Q: What does r2SCAN+rVV10 give for SnHgTl2Se4 (I-42m)?
A: The distance to the next valence band is 0.95 eV.

Q: What does r²SCAN give for ReCs3O5 (Cmcm)?
A: The distance to the next valence band is 0.00 eV.

Q: What does r²SCAN give for Ga4O9B2 (C2/m)?
A: The distance to the next valence band is 0.01 eV.

Task: estimate the r²SCAN result for Be2ZnF6 (C2/c).
Answer: distance to the next valence band 0.00 eV

Q: What does r²SCAN give for AlAg2F5 (Immm)?
A: The distance to the next valence band is 0.06 eV.

Task: estimate the r²SCAN result for tetragonal ScKRb2F6.
Answer: distance to the next valence band 0.00 eV

Task: estimate the r²SCAN result for indium disilicate (Fd-3m).
Answer: distance to the next valence band 0.00 eV

Q: What does r²SCAN give for Ho2TbLi3Se6 (C2/m)?
A: The distance to the next valence band is 0.01 eV.

Task: estimate the r2SCAN+rVV10 result for CsLiPbSe2 (C2/m).
Answer: distance to the next valence band 0.16 eV

Q: What does r2SCAN+rVV10 give for C17H12N2O3 (Cc)?
A: The distance to the next valence band is 0.00 eV.

Q: What does r²SCAN give for HgLi2O2 (I4/mmm)?
A: The distance to the next valence band is 0.00 eV.

Task: estimate the r²SCAN result for delta′-strontium metasilicate.
Answer: distance to the next valence band 0.00 eV

Q: What does r2SCAN+rVV10 give for NaLa2PaS6 (R3)?
A: The distance to the next valence band is 0.02 eV.

Q: What does r²SCAN give for lithium metagermanate (Cmc21)?
A: The distance to the next valence band is 0.00 eV.

Q: What does r²SCAN give for V2Ba2Te2O11 (P21/m)?
A: The distance to the next valence band is 0.06 eV.

Task: estimate the r²SCAN result for NaMg(SO4)F (C2/c).
Answer: distance to the next valence band 0.00 eV